Calculated properties

Calculations on ZnRuP2O7 [P21/c] with r2SCAN+rVV10 yield a bulk elastic modulus of 150 GPa.